DFT (PBEsol) predicts that the band of the symmetric Si-C stretch of CH3 bonded to Si (one mode per cell) at the reacting site after the step O-H* + SiMe3(NMe2) → O-SiMe3* + HNMe2 on (101) surface of low cristobalite (SiO2) carrying 2.4 Me3SiO and 2.4 OH groups per nm² (1.6 nm² per periodic cell) (remark: such values missed their lab check in r2SCAN+rVV10; one of several forms of this termination; the product may have lower forms; less sure, as it couples to atoms that were held) has a harmonic wavenumber of 592 cm-1. rev-vdW-DF2 predicts that the band of the antisymmetric deformation of CH3 bonded to Pt (mixed with the bend of CH bonded to two C and Pt; 6 modes per cell) at the reacting site after the step Pt(MeCp)Me3 → C9H15Pt* + H* (Pt(MeCp)Me3 dissociates at a C-H bond of the ring's methyl) on O/Ru(0001) at θ = 1/4 ML, hcp hollow sites, (2×2) (1.0 nm² per periodic cell) (remark: such values missed their lab check in r2SCAN+rVV10; the product may have lower forms) has a harmonic wavenumber (intensity-weighted mean) of 1409 cm-1.